According to RPBE//r2SCAN+rVV10, the reaction Ge (second layer) + Si (top layer) → Ge (top layer) + Si (second layer) (direct exchange between the top two layers; the two bonded atoms swap places directly, with no adatom or vacancy to help) on Cl-terminated Si(001)-(2×1) under +1.5% in-plane strain (2.44 nm² supercell) (remark: not checked against measurements) has an activation energy Ea of 3.32 eV and an activation energy of the reverse reaction of 3.04 eV.